{"formula": "Mg8SSe7", "sg": "P3m1", "xc": "HSE06", "a-axis lattice constant [angstrom]": 4.196, "unit-cell parameter c [angstrom]": 27.03, "density [g/cm3]": 3.139, "mean distance to the closest neighbouring atom [angstrom]": 2.545}
{"formula": "MnCoB2", "sg": "Pmc2_1", "xc": "PBEsol", "a-axis lattice constant [angstrom]": 2.997, "b lattice parameter [angstrom]": 3.954, "unit-cell parameter c [angstrom]": 5.276, "density [g/cm3]": 7.196, "mean distance to the closest neighbouring atom [angstrom]": 1.956, "shortest center-to-vertex distance in the Co coordination polyhedron [angstrom]": 2.085}